DFT results

NiSi2 in Fm-3m, F trapped at a vacancy of Ni / PBEsol on rescaled r²SCAN geometries (remark: not checked against measurements) / log₁₀ cv for 50% F trapping at 100 °C (cv in vacancies per host atom): -6.5 / log₁₀ cv for 50% F trapping at 400 °C (cv in vacancies per host atom): -4.2 / log₁₀ cv for 50% F trapping at 800 °C (cv in vacancies per host atom): -3.2
HfC in Fm-3m, no. 225, bound F–vacancy pair, with the vacancy on the C site, / RPBE on rescaled r²SCAN geometries (remark: not checked against measurements) / log₁₀ cv for 50% F trapping at 100 °C (cv in vacancies per host atom): -59.3 / log₁₀ cv for 50% F trapping at 400 °C (cv in vacancies per host atom): -32.5 / log₁₀ cv for 50% F trapping at 800 °C (cv in vacancies per host atom): -20.0